Computed values

Formula & Symmetry & Case & Theory & Remark & Result \\
\hline
monoclinic BaH4O2Br2 & No. 15 & N_O, 1 in 16 & HSE06 & doubtful: two programs disagree under PBEsol & maximum local spin moment 0.302 μB \\
rhombohedral Mo2Ru5 & No. 166 & (0001)-oriented surface, 15.5 Å film & PET-OMat-S (machine-learned potential) & - & surface formation energy 1.77 J/m2 \\